Cr5Co3 (Cmmm) by LDA → density of states within about 0.2 eV of the Fermi level 1.176 states/eV per atom, spin polarisation near the Fermi level 17.36 %, largest spin moment on one atom 0.474 μB